First-principles data

PtTl2IBr5 (I4mm, tetragonal); PBEsol; lowest optical phonon frequency at Γ (imaginary shown as negative): -25.39 cm⁻¹